Mn4Ir7Ge6 (Im-3m) by DFT-r2SCAN -> crystal density 12.79 g/cm3, E_hull (compound itself excluded from the hull) 41 meV per atom, crystal binding energy relative to isolated atoms 5.41 eV/atom, density of states at the Fermi level 0.32 per eV per atom